DFT results

α-quartz GeO2 (space group P3_221) by PBE (remark: doubtful) -> E − E(Pbcn) -39.35 meV atom⁻¹